DFT results

formula; symmetry; theory; remark; formation energy referenced to the Pm-3m phases of LaAlO3 and YAlO3 [meV atom⁻¹]
LaYAl2O6; P4/mmm; GGA-PBEsol; -; 3.901
Al4Y3LaO12; Im-3m; GGA-PBE; doubtful: it includes the strain energy of another functional's geometry; 2.959